PBE gives CeNbCo7 (space group R-3m) a magnetic moment per atom of 0.70 Bohr magnetons per atom. rev-vdW-DF2 predicts that P2H3I3 (space group Cm) has a magnetic moment per atom of 0.00 Bohr magnetons per atom. r2SCAN+rVV10 gives BaThBr6 (space group C2/c) a density of 4.84 g/cc, a ΔE vs. competing phases of 61 meV/atom and a crystal binding energy relative to isolated atoms of 4.32 eV per atom. r2SCAN+rVV10 predicts that Ba2BiAt (space group I41/amd) has a magnetic moment per atom of 0.00 Bohr magnetons per atom. r2SCAN gives EuBeTaO5 (space group C2/c) a volume of 11.7 Å³ per atom. r2SCAN predicts that Ta3Co2PtSn3 (space group Imm2) has a shear modulus of 79 GPa and an E-modulus of 207 GPa. r2SCAN+rVV10 gives Cs2CaMgF6 (space group Fm-3m) a formation enthalpy of -3.69 eV per atom. r2SCAN gives filled skutterudite CaFe4P12 a volume of 13.9 Å³ per atom. r2SCAN gives PbZn2O4 (space group Cmmm) a magnetic moment per atom of 0.00 Bohr magnetons per atom. PBE gives Ho2Au5 (space group C2/m) a volume of 20.4 Å³ per atom. r2SCAN predicts that Li2MgGeS4 (space group Pmn21) has a theoretical energy band gap of 3.15 eV. HSE06 predicts that Cs5SeI3 (space group P4/mmm) has a theoretical energy band gap of 1.38 eV.